First-principles data

formula; case; theory; remark; result
isolated neutral K–Bi atom pair; lowest electronic state found, relative to the separated-atom limit; scalar-relativistic LDA; "not checked against measurements; lacks spin-orbit coupling, which matters here"; "pair interaction energy at an interatomic distance of 1.1 Å 132.9 eV; pair interaction energy at an interatomic distance of 1.2 Å 91.05 eV; pair interaction energy at an interatomic distance of 1.3 Å 62.55 eV; pair interaction energy at an interatomic distance of 1.4 Å 42.94 eV; pair interaction energy at an interatomic distance of 1.5 Å 29.42 eV; pair interaction energy at an interatomic distance of 1.6 Å 20.11 eV"
isolated neutral Na–Kr atom pair; lowest electronic state found, relative to the separated-atom limit; scalar-relativistic ωB97M-V; not checked against measurements; "pair interaction energy at an interatomic distance of 0.5 Å 831.9 eV; pair interaction energy at an interatomic distance of 0.6 Å 489.9 eV; pair interaction energy at an interatomic distance of 0.7 Å 289.5 eV; pair interaction energy at an interatomic distance of 0.8 Å 176.3 eV; pair interaction energy at an interatomic distance of 0.9 Å 113.0 eV; pair interaction energy at an interatomic distance of 1 Å 76.34 eV"
isolated neutral Fe–Pt atom pair; lowest electronic state found, relative to the separated-atom limit; scalar-relativistic MP2; not checked against measurements; "pair interaction energy at an interatomic distance of 0.3 Å 11055.8 eV; pair interaction energy at an interatomic distance of 0.35 Å 7306.2 eV; pair interaction energy at an interatomic distance of 0.9 Å 242.9 eV"
isolated neutral Ne–Hg atom pair; lowest electronic state found, relative to the separated-atom limit; scalar-relativistic LDA; not checked against measurements; "pair interaction energy at an interatomic distance of 0.6 Å 678.0 eV; pair interaction energy at an interatomic distance of 0.7 Å 398.1 eV; pair interaction energy at an interatomic distance of 0.8 Å 243.9 eV; pair interaction energy at an interatomic distance of 0.9 Å 154.0 eV; pair interaction energy at an interatomic distance of 1 Å 99.66 eV; pair interaction energy at an interatomic distance of 1.1 Å 65.05 eV"